First-principles data

HSE06 run on Ba3O6Ti2 [I4/mmm, No. 139], neutral titanium vacancy defect (Vac_Ti), 44-atom cell finished: density of states within about 0.4 eV of the Fermi level = 0.144 states/eV per atom
WC run on MoNb5Ti2 [I4/mmm, No. 139], tantalum-on-niobium substitution (Ta_Nb) (8-fold site), 20% Ta finished: density of states within about 0.4 eV of the Fermi level = 1.502 states/eV per atom
r2SCAN run on Ti6V7 [R-3m], neutral Ti vacancy (15-fold site), 52-atom cell finished: density of states within about 0.4 eV of the Fermi level = 1.663 states/eV per atom
r2SCAN run on Pd2Si [P4/nmm], neutral Pd-on-Si antisite, 24-atom cell finished: density of states within about 0.4 eV of the Fermi level = 0.379 states/eV per atom
r²SCAN+SOC run on GeNbTa [Pnma, No. 62] finished: density of states within about 0.4 eV of the Fermi level = 0.355 states/eV per atom
r²SCAN+rVV10 run on Ir3MgZr2 [P4/mmm, No. 123] finished: density of states within about 0.4 eV of the Fermi level = 0.478 states/eV per atom
EV93 run on Mn2FeGaC [P4/mmm] finished: density of states within about 0.4 eV of the Fermi level = 0.819 states/eV per atom, spin polarisation near the Fermi level = -23.89 %, largest spin moment on one atom = 2.953 μB
PBEsol run on Nb3Se8W, 2D sheet finished: density of states within about 0.4 eV of the Fermi level = 0.557 states/eV per atom